## HfN (space group Fm-3m), randomly placed Hf vacancies, 5.8 per 100 lattice sites, or 12% of the Hf sites
PBEsol results
density of states at the Fermi level: 0.22 states/(eV atom)

## single Pt adatom on Pt(111) with the in-plane lattice compressed by 3% in both directions
transition-state theory on RPBE with r²SCAN+rVV10's prefactor results
remark: not checked against measurements
single-path hopping rate in the most favourable direction at 25 °C: 1.1e+08 s⁻¹
single-path hopping rate in the most favourable direction at 100 °C: 7.7e+08 s⁻¹
single-path hopping rate in the most favourable direction at 250 °C: 7.4e+09 s⁻¹
single-path hopping rate in the most favourable direction at 400 °C: 2.6e+10 s⁻¹

## MeCHO adsorbed on Co(0001), with a full layer of H in fcc hollows, coverage 1.19 per nm², reacted: C2H5O (with H from the surface, on Co)
r²SCAN+rVV10 results
remark: not checked against measurements; other products may be lower
reactive adsorption energy E_ads vs. gas-phase adsorbate (more negative = stronger binding): -1.15 eV

## Ce-substituted Hf₀.₂₅Zr₀.₇₅O₂ with the tetragonal P42/nmc structure and an Ce cation fraction of 3.12%, stress-free, one quasi-random Zr24Hf7CeO64 cell
HSE06 results
remark: not checked against measurements
minimum pseudocubic lattice parameter: 5.081 Å
intermediate edge length of the pseudocubic cell: 5.082 Å
maximum pseudocubic lattice parameter: 5.207 Å

## otherwise H-covered Si(001)-2×1, band of the antisymmetric deformation of SiH3 bonded to Ge (2 modes per cell) at the reacting site after the step SiH3Cl(g) → SiH3* + Cl* (at neighbouring atoms of two dimers in one row (bare Ge and bare Ge)), 2.4 nm² cell
r²SCAN+rVV10 results
remark: the product may have lower forms
lower end of the band's harmonic frequency range: 929 cm⁻¹
harmonic vibrational frequency of the band's highest mode: 942 cm⁻¹

## CH adsorbed on Rh(111) precovered with 6.0 I per nm², 1.01 nm² cell
rev-vdW-DF2 results
shortest C–Rh bond length between adsorbate and surface: 1.94 Å
C–H bond length in the adsorbate: 1.10 Å

## interstitial oxygen in amorphous indium gallium zinc oxide (In:Ga:Zn = 4:2:3), at a site where it rests at charge 0 as a peroxide ion, with O bonded to Zn at 1.91 Å, Zn at 2.05 Å, and O bonded to In at 2.13 Å, In at 2.28 Å, In at 2.52 Å, Fermi level at the conduction band minimum, against ½O2
DD-PBE0 results
remark: a learned potential made the glass; not checked against measurements, and a related check on crystals missed; one site in one model
E_f (q = 0): 0.68 eV
E_f (q = -2): -0.58 eV

## the first transition state in the aqueous oxidation of the Si-Si bond of SiH2(OH)-SiH2OH (a cluster model of silicon) by H2O2, 3 further explicit waters, etchant at 1 mol/L, multistep oxidation; at this point: Si-O forms and 3 H transfers
ωB97M-V/SMD//B3LYP-D4 results
WBI(Si–Si_leaving): 0.91
central Si atomic charge (IAO): 0.87 e
intrinsic atomic orbital (IAO) charge of the departing silicon: 0.71 e
Wiberg bond index (WBI) for the incipient Si–O bond: 0.44

## Ir (iridium) (space group Fm3̄m), O atoms dispersed at random in the lattice interstices, 2.9 per 100 lattice sites
PBEsol results
volumetric mass density: 22.2 g/cm^3
volumetric strain with respect to the ideal crystal with an equal number of sites (error bar of at least 0.5 percentage points): 2.2 %

## beta-silicon nitride (space group P6₃/m), Nᵢ center, net spin 1 μB at charge 0 and 0 μB at charge -1, in a metastable form at charge 0
DD-r²SCAN results
(0/-) defect level above the top of the valence band: 2.45 eV
(0/-) defect level below the bottom of the conduction band: 4.50 eV

## the gas-phase reaction MgCp2(NCMe) → MgCp2 + MeCN, NCMe: acetonitrile
r²SCAN-D4//PBE0-D3(BJ) results
remark: not checked against measurements
DH_298 (bond dissociation enthalpy): 20.9 kJ/mol

## gas-phase dissociative ionization e⁻ + Bi(NMe2) → Bi + NMe2⁺ + 2 e⁻
PBE0-D3(BJ)//ωB97X-D3(BJ) results
remark: not checked against measurements; a ground state's spin is unsure; the ion is taken intact, though it has a lower isomer
thermodynamic threshold energy at 0 K: 10.22 eV